Calculated properties

When the Y–Sn complex (YHf–SnHf) in monoclinic HfO₂ (P2₁/c) (charge -1, atom: Sn with 7 O at 1.99 to 2.56 Å, part of the defect) is calculated with r2SCAN ΔSCF (remark: such values missed their lab check, which had only other elements), the core-level Sn 3d binding-energy shift (relative to Sn on Hf's site at charge 0) is -0.26 eV, the initial-state part of the Sn 3d shift (relative to Sn on Hf's site at charge 0) is -0.29 eV and the final-state (screening) part of the Sn 3d shift (relative to Sn on Hf's site at charge 0) is 0.03 eV. We ran rev-vdW-DF2 on the band of the Mo-O stretch of O bonded to Mo and Si (one mode per cell) at the reacting site after the step MoO2Cl2 → MoO2Cl* + Cl* on adsorbate-free Si(100) with tilted dimers in a p(2×2) arrangement (cell area 1.2 nm²) (remark: not checked against measurements; the product may have lower forms) and found that its infrared intensity (per cell, field normal to the surface) is 0.5 km/mol. When ZnSe (space group F-43m) doped with 6.9×10²⁰ cm⁻³ N occupying 3.12% of the Se sublattice (periodic dopants in the neutral charge state, lattice vectors of the r2SCAN-relaxed undoped host) is calculated with DFT (r2SCAN) (remark: not checked against measurements), the change from spin-orbit coupling in the Fermi level's depth in the band (undoped host with as many holes in rigid bands) is 0.086 eV. We ran DFT (r2SCAN) on a Ga atom (bonded to 4 O; 3.41 Å from the defect) at interstitial H (charge -1; as H on metal; nearest metals Ga at 1.5 Å, Ga at 3.3 Å, Zn at 3.3 Å, Ga at 3.3 Å and Ga at 3.4 Å) in amorphous Ga-Zn oxide (Ga:Zn = 2:1) (remark: not checked against measurements; a learned potential made the glass; usually not the lowest form at this charge; includes a lasting rearrangement of the glass; without the cell's charged background, about 0.2 eV higher per unit of positive charge; with the core hole its sign may differ) and found that its initial-state Ga 1s binding-energy shift (relative to its element's mean in the defect-free film) is -0.07 eV and its initial-state Ga 1s binding-energy shift (relative to the same atom without the defect) is 0.26 eV. When a recoiling Te atom in Sb2Te3 (tetradymite structure, bonded to 3 Sb, 140-atom cell at 0 K, at r2SCAN+rVV10's lattice, kicked about 3° off the line of one of its bonds, away from that neighbour, 86° from pointing at a bonded neighbour, 122° from the c axis, on a line that passes 1.2 Å from the Te atom 3.7 Å ahead, one trajectory after a recoil of 11.9 eV) is calculated with DFT (r2SCAN) (remark: not checked against measurements), the energy stored in the relaxed damage is 3.27 eV. We ran RPBE//r2SCAN+rVV10 on the reaction Al* + 3 F* + 3 H2O(g) → Al vacancy + Al(OH)3(g) + 3 HF(g) at a top Al atom (originally bonded to 5 F) on α-AlF3(01-12) at its fivefold site (1.92 nm² cell) (remark: r2SCAN+rVV10 missed its lab check on which materials etch) and found that its overall reaction energy per atom removed is 4.71 eV. When an O atom (bonded to 1 In and 2 Ga; 2.91 Å from the defect) (the higher in coupling of 2 such) at an O vacancy (charge 0; the missing O was bonded to 1 In and 2 Ga; nearest metals Ga at 1.5 Å, In at 1.5 Å, Ga at 2.5 Å, Ga at 3.3 Å and In at 3.4 Å) in amorphous In-Ga oxide (In:Ga = 1:2) is calculated with DFT (r2SCAN) (remark: such values missed their lab check; a learned potential made the glass), the quadrupole coupling C_Q of ¹⁷O is 5.49 MHz and the field-gradient asymmetry η is 0.76. We ran rev-vdW-DF2 on the reaction H2O2* → 2 OH* on Mo(110) precovered with 8.9 Cl per nm² (1.12 nm² cell) (remark: the barrier may be too high, as the path starts above the reactants' lowest state; the layer rearranges into a higher form than its reference, and a lower one may exist; the saddle is mainly another motion than the bond's breaking) and found that its O-O distance in the transition state (breaking bond) is 1.46 Å, its magnitude of the transition state's imaginary frequency (rigid slab) is 9 cm-1, its net Bader charge on the adsorbate in the transition state is -0.08 e and its zero-point correction to the forward barrier is 0.00 eV. We ran hybrid DFT (HSE06) on an O vacancy–N complex near the amorphous Al₂O₃/bixbyite In₂O₃(001) interface (in bixbyite In₂O₃, 2.4 Å from interface 1) (remark: one site in one model; the defect moves or rebonds away from this site; this method missed its lab check) and found that its isotropic N-14 hyperfine coupling of the atom with the most spin (charge state +4) is 37.0 MHz. We ran r2SCAN+rVV10 on Pd3 cluster on freestanding monolayer MoS₂ with one in 16 top S atoms missing (most stable horizontal arrangement) (remark: the flat form isn't level) and found that its shortest Pd-Pd distance within the cluster is 2.64 Å, its shortest distance to a surface S atom is 2.30 Å, its net Bader charge on the cluster is 0.04 e, its net Hirshfeld spin moment on the cluster is 0.0 μB and its adhesion energy against the free cluster frozen in this shape (positive if bound) is 6.45 eV. When Ir on Si's site in CoSi2 (Fm-3m) is calculated with DFT (r2SCAN), the Bader charge of Ir is -0.59 e, the magnetic moment of Ir is 0 μB, the relaxation volume is 4.0 Å³, the shortest Ir-Co distance is 2.32 Å and the shortest Ir-Si distance is 2.69 Å. When the reaction TaF5* → TaF4* + F* on Al-terminated Al3Ta(110) precovered with 2.9 I per nm² (1.4 nm² cell) is calculated with optB88-vdW//rev-vdW-DF2 (remark: the same calculation in rev-vdW-DF2 missed its lab check on clean surfaces' barriers; an adsorbed state may be short-lived), the activation barrier from the adsorbed reactant is 0.07 eV. We ran r2SCAN on HSE06 geometries on the Si–Be complex (SiB–BeB) in h-BN (P6₃/mmc) (at the measured lattice, charge -1, spin 1/2, about C1 symmetry, nucleus: Be with 3 N at 1.54 to 1.58 Å, part of the defect, 2.51 Å from the atom with the most spin) (remark: this charge is never the stable one) and found that its isotropic ⁹Be hyperfine coupling a is 0.37 MHz, its axial ⁹Be hyperfine coupling b (A∥ = a + 2b) is -0.42 MHz, its quadrupole coupling eQVzz/h of ⁹Be is 2.32 MHz and its net spin on the atom (in its Voronoi cell) is 0.003 electrons. We ran harmonic transition-state theory on RPBE//rev-vdW-DF2 on the reaction Ru(CH2CHCHCH2)(PhEt)* → Ru(CH2CHCHCH)(PhEt)* + H* on Ru(10-11) (PhEt: ethylbenzene) and found that its log10 of the backward rate constant in s⁻¹ (300 °C, per site at unit coverages) is 9.6. When the first transition state in the aqueous cleavage of the Si-N bond of Si(CH3)(NH2)2-NHSiH3 (a cluster model of SiCN) by HF with HCl (3 further explicit waters, etchant at 1 mol/L, its parts already together, associative path; at this point: Si-F forms) is calculated with B3LYP-D4/C-PCM, the Si-N distance (bond to the leaving group) is 1.681 Å, the magnitude of the imaginary frequency is 106 cm-1, the Si-F distance (forming bond) is 2.694 Å and the angle between the forming bond and the bond to the leaving group is 80 degrees. When 2H-MoTe2 (P63/mmc) with Ta on 12.5% of the Mo sites (1.6×10²¹ cm⁻³) (bulk layered crystal, periodic array of neutral dopants, at the undoped r2SCAN+rVV10 lattice, no spin-orbit coupling) is calculated with TASK on r2SCAN+rVV10 geometries (remark: not checked against measurements), the magnetic moment per dopant is 0.39 μB. We ran rev-vdW-DF2 on the reaction of adsorbed NH₃ with adsorbed O to form adsorbed NH₂ and OH on the Si-terminated (210) surface of HfSi (lattice constants b < c < a) (remark: not checked against measurements) and found that its reaction energy (each species adsorbed separately) is 0.96 eV. We ran RPBE//rev-vdW-DF2 on the reaction AlH(CH3)2* → AlH(CH3)* + CH3* on Al-terminated RuAl(100) precovered with 1.9 dmbd per nm² (1.61 nm² cell, dmbd: 2,3-dimethylbutadiene) and found that its activation barrier from the adsorbed reactant is 0.89 eV and its energy of the transition state relative to the gas-phase reactant is 0.19 eV. When an M-phase (P21/c) ZrO₂ (1̄11) film with 6 layers of metal ions and vacuum on both sides (bare, doped with 1 Nb for Zr and 1 N for O per 44 Å² cell, dopants in the middle layers) is calculated with r2SCAN+rVV10 (remark: not checked against measurements), the mean change on doping in the bond vectors of cation layer 1 (counted from the surface, mean of both faces) is 0.01 Å, the mean change on doping in the bond vectors of cation layer 2 (counted from the surface, mean of both faces) is 0.02 Å and the mean change on doping in the bond vectors of cation layer 3 (counted from the surface, mean of both faces) is 0.06 Å. We ran r2SCAN+rVV10 on the band of the O-H stretch of OH bonded to Hf (the 3rd highest in wavenumber of 3 such; one mode per cell) at the reacting site before the step Hf-O-H* + Zr(NMe2)4 → Hf-O-Zr(NMe2)3* + HNMe2 (earlier: HfCl4 binds at O-H and loses Cl as HCl, then H2O replaces the grafted group's Cl with OH, releasing HCl (three times)) on α-cristobalite SiO₂(101) surface with 4.9 single silanol groups per nm² (cell area 1.6 nm²) (remark: such values missed their lab check in r2SCAN+rVV10) and found that its harmonic wavenumber is 3807 cm-1, its anharmonic wavenumber (Morse estimate) is 3623 cm-1 and its harmonic wavenumber with D in place of H is 2771 cm-1. We ran PBEsol on r2SCAN geometries on a Sc-for-Ir substitution (ScIr) in IrO₂ (P4₂/mnm) (remark: not checked against measurements) and found that its solution energy (against bulk Sc and bulk Ir) is -6.50 eV. We ran r2SCAN+rVV10 on the reaction Si-CH3 + CH3OH → Si-OCH3 + CH4 of one molecule with one Si-CH3 bond in carbon-doped oxide (SiCOH) with one CH3 for every three Si (amorphous Si₃₀C₁₀O₅₅H₃₀ model) (1.84 Å bond selected for a low-energy activated complex, first shell of 3 O and 1 C for the attacked Si, 3 H and 1 Si for the leaving C, Si–C–neighbor angles 110°, 111°, 112°) (remark: this method missed its lab check on reaction energies; the glass is a bond-switching model) and found that its reaction energy (from the free gas and the empty glass, with the by-product removed to the gas, negative if favourable) is -1.37 eV. We ran DFT (r2SCAN) on a Zn atom (bonded to 4 O; 2.09 Å from the defect) at an O vacancy (charge 0; the missing O was bonded to 2 Ga and 1 Zn; nearest metals Ga at 1.2 Å, Ga at 1.6 Å, Zn at 2.1 Å, Zn at 2.8 Å and Ga at 3.2 Å) in non-crystalline Ga-Zn oxide of metal composition Ga:Zn = 1:1 (remark: such values missed their lab check; a learned potential made the glass) and found that its quadrupole coupling C_Q of ⁶⁷Zn is -19.7 MHz and its field-gradient asymmetry η is 0.74. We ran r2SCAN on HSE06 geometries on the vacancy–Ge complex (VO–GeY) in cubic Y₂O₃ (charge 0, spin 1/2, on the Y site with 6 O at a mean 2.28 Å, about C1 symmetry, nucleus: O with 3 Y at 2.14 to 2.23 Å, 3.0 Å from the atom with the most spin) (remark: this charge is never the stable one) and found that its quadrupole coupling eQVzz/h of ¹⁷O is -1.68 MHz and its net spin on the atom (in its Voronoi cell) is 0.053 electrons. When a Ta atom (bonded to 1 O at 2.15 Å and 5 N at 2.23 to 2.82 Å; in the electrode's outer plane) in a stack of amorphous Al₂O₃ layer between (001)-oriented TaN electrodes is calculated with LAK ΔSCF on r2SCAN geometries (remark: atoms' shifts narrowly missed their lab check; one small model of the interface; the stack has a lower, rebuilt form), the difference of the Ta 4f binding energy from that of gaseous TaF5 (the solid's counted from the Fermi level, and the gas's from the vacuum level) is -11.71 eV and the core-level Ta 4f binding-energy shift (relative to the mean line inside the electrode) is -0.03 eV. When Sn migration by the vacancy mechanism in NiSi2 (Fm-3m) (on Si's site, paired with a vacancy of Si, rich limits set by the pure elements or spontaneous vacancies, ignoring other compounds) is calculated with optB86b-vdW on r2SCAN geometries (remark: the same calculation in r2SCAN missed its lab check; an upper bound; diffusion in real samples may be far faster), the activation energy of diffusion with equilibrium vacancies (Ni-rich) is 0.90 eV and the activation energy of diffusion with equilibrium vacancies (Si-rich) is 1.39 eV. We ran DFT (r2SCAN) on an O atom (bonded to 2 In and 2 Zn; 3.13 Å from the defect) at an O vacancy (charge 0; the missing O was bonded to 4 In; nearest metals In at 1.4 Å, In at 2.0 Å, In at 2.4 Å, In at 2.5 Å and Zn at 3.3 Å) in non-crystalline In-Zn oxide of metal composition In:Zn = 1:1 (remark: such values missed their lab check; a learned potential made the glass) and found that its quadrupole coupling C_Q of ¹⁷O is 2.52 MHz and its field-gradient asymmetry η is 0.89. We ran r2SCAN ΔSCF on r2SCAN+rVV10 geometries on a Si atom (in Cl5Si2; bonded to 3 Cl and Si) of the adsorbed product of the step O-H* + Si2Cl6 → O-Si(SiCl3)Cl2* + HCl (SiCl3 = trichlorosilyl) on bixbyite-phase In₂O₃(111) after hydroxylation, with 3.4 OH/nm² in bridging positions (0.56 nm⁻² coverage) (remark: its lab check passed, but had no case like this; the product may have lower forms) and found that its core-level Si 2p3/2 binding energy (from the vacuum level of the adsorbate-free surface, calibrated to one measured line) is 106.87 eV. When an O atom (bonded to 4 Zn; 3.83 Å from the defect) at interstitial H (charge +1; as a hydroxyl; nearest metals Zn at 2.2 Å, Zn at 2.4 Å, Zn at 2.4 Å, Zn at 2.7 Å and In at 2.7 Å) in non-crystalline In-Zn oxide of metal composition In:Zn = 1:5 is calculated with LAK on r2SCAN geometries (remark: such values missed their lab check; a learned potential made the glass; includes a lasting rearrangement of the glass; the sign means little, as η is near 1), the quadrupole coupling C_Q of ¹⁷O is 2.86 MHz. We ran r2SCAN+rVV10//rev-vdW-DF2 on the reaction CoI* → Co* + I* on Co(0001) (remark: this method puts whole depositions too far uphill) and found that its reaction energy (each species adsorbed separately) is -0.10 eV. When cyclo[CH(O)CH₂CH₂CHCHCH₂CH₂CH]* → cyclo[C(O)CH₂CH₂CHCHCH₂CH₂CH]* + H* on Pt(111) is calculated with harmonic transition-state theory on r2SCAN+rVV10//rev-vdW-DF2 (remark: the same calculation in rev-vdW-DF2 missed its lab check on barriers; the barrier may be far too high, as the top wasn't joined to the reactant; no saddle, as the path falls straight to the products), the log10 of the forward rate constant in s⁻¹ (200 °C) is 11.5, the log10 of the forward rate constant in s⁻¹ (300 °C) is 11.9, the log10 of the forward rate constant in s⁻¹ (400 °C) is 12.2 and the log10 of the backward rate constant in s⁻¹ (300 °C, per site at unit coverages) is 1.7. When the gas-phase dissociative ionization e⁻ + Ti(C5Me5)H3 → Ti(C5Me5)H2 + H⁺ + 2 e⁻ is calculated with B2GP-PLYP-D3(BJ)//ωB97X-D3(BJ) (remark: not checked against measurements), the thermochemical threshold energy at 0 K is 16.09 eV.